Calculated properties

Task: estimate the PET-OMat-S (machine-learned potential) result for Sc5Co4Sn in P4/mmm.
Answer: volume 16.8 Å³/atom

Task: estimate the SevenNet-l3i5 (machine-learned potential) result for In5GaN3Sb3 in Pmm2.
Answer: energy of formation 0.19 eV/atom

Task: estimate the DFT (PBEsol) result for Zr4WMn5 in P4/mmm.
Answer: energy of formation -0.05 eV/atom

Task: estimate the TASK result for monochlorogermane in Cmc21 (at the lattice parameters of SiH3Cl).
Answer: calculated smallest direct gap 6.878 eV

Q: What does r2SCAN+D3(BJ) give for C2H6Se6 in P21/c ([010] axis strained uniaxially by -1%)?
A: The volume is 18.5 Å³/atom.

Q: What does r2SCAN meta-GGA give for LiCdInSe3 in Cm (+2% (010) biaxial strain)?
A: The volume is 27.8 Å³/atom.

Task: estimate the MACE-MPA-0 (machine-learned potential) result for In3Ga2P2As3 in Cm.
Answer: lowest optical phonon at the zone centre (negative if imaginary) 54.08 cm⁻¹

Q: What does r2SCAN meta-GGA give for InAl7As7P in Cm?
A: The hole mass (harmonic mean over directions) is 0.307 m_e.

Q: What does DFT (PBEsol) give for TiTaCo in Fmmm (+4.5% (010) biaxial strain)?
A: The density of states within about 0.2 eV of the Fermi level is 1.177 states/eV per atom, the energy relative to the unstrained cell is 42.87 meV/atom and the mean in-plane stress, positive in tension is 10.19 GPa.

Q: What does HSE06 hybrid DFT give for LiLa2O3H in Immm ([100]–[010] shear strain: +4.5%)?
A: The calculated smallest direct gap is 4.020 eV, the hole mass (harmonic mean over directions) is 0.891 m_e, the energy relative to the unstrained cell is 4.961 meV/atom and the shear stress is 2.886 GPa.

Q: What does DFT-LDA give for SnPt2Se6 in C2/m (remark: doubtful: it includes the strain energy of another functional's geometry)?
A: The energy of formation is -0.36 eV/atom.

Q: What does r2SCAN+rVV10 give for Ba3SrGe2O6 in P-3m1?
A: The energy of formation is -2.61 eV/atom.